Q: What does HSE give for the Sr_Ba defect in Ba₃Pt₄Sn₄ (space group I-42m, tetragonal) (1 out of 9) (remark: doubtful: it includes the strain energy of another functional's geometry)?
A: The substitutional energy is -0.01 eV.

Task: estimate the HSE result for the Na_Al defect in Pt₂CuAl (space group P4/mmm, tetragonal) (1 out of 8).
Answer: substitutional energy 2.73 eV

Task: estimate the LDA result for the Sb_Te defect (3-fold site) in In₂Te₃ (space group Cm, monoclinic) (1 out of 21) (remark: doubtful: it includes the strain energy of another functional's geometry).
Answer: substitutional energy 0.63 eV

Q: What does GGA-PBEsol give for the Pb_Bi defect in Ba₄ScBi₃O₁₂ (space group Im-3m, cubic) (1 out of 6)?
A: The substitutional energy is 0.37 eV.

Task: estimate the BEEF-vdW result for Ba substituting for Sr (9-fold site) in Sr5MgZn2 (space group Fmmm) (1 in 20) (remark: doubtful: it includes the strain energy of another functional's geometry).
Answer: substitutional energy 0.07 eV

Task: estimate the GGA-PBEsol result for the Pb_Al defect in La₅Pd₂Al (space group Fmmm, orthorhombic) (1 out of 4).
Answer: substitutional energy -0.83 eV

Q: What does r²SCAN give for As substituting for Ge in Ti2PtNiGe2 (space group P-4m2) (1 in 8)?
A: The substitutional energy is 0.17 eV.

Task: estimate the HSE result for the Hf_V defect (site 1 of 4) in ordered Zr₀.₂₅Ti₀.₇₅V₂ (space group P3m1, trigonal) (1 out of 24).
Answer: substitutional energy 1.14 eV

Task: estimate the HSE result for Pt substituting for Rh in V7Rh (space group Im-3m) (1 in 4).
Answer: substitutional energy -0.42 eV

Q: What does PET-OMat-S (machine-learned potential) give for the Si_Ge defect (site 3 of 3) in ScMn₆Ge₆ (space group P6/mmm, hexagonal) (1 out of 18)?
A: The substitutional energy is -0.17 eV.

Task: estimate the GGA-PBEsol result for the Al_In defect in HfFeRhIn (space group F-43m, cubic) (1 out of 8).
Answer: substitutional energy -1.06 eV

Task: estimate the r²SCAN result for B substituting for C (next to 3 Hf and 3 Ta) in V2HfTa2C5 (space group R3m) (1 in 20) (remark: doubtful).
Answer: substitutional energy 0.81 eV

Task: estimate the AM05 result for the Ag_Au defect in L12 Au₃Cu (1 out of 24) (remark: doubtful: it includes the strain energy of another functional's geometry).
Answer: substitutional energy 0.01 eV

Task: estimate the r²SCAN result for the B_Al defect (site 3 of 3) in GaAl₅P₆ (space group P-4m2, tetragonal) (1 out of 20).
Answer: substitutional energy 1.94 eV

Task: estimate the GGA-PBEsol result for the Ag_Pt defect in La₄Pt (space group I4/m, tetragonal) (1 out of 5).
Answer: substitutional energy 1.54 eV

Q: What does r2SCAN+SOC give for Zn substituting for Cu (site 1 of 3) in AgCu3Al6 (space group P3m1) (1 in 12)?
A: The substitutional energy is 1.09 eV.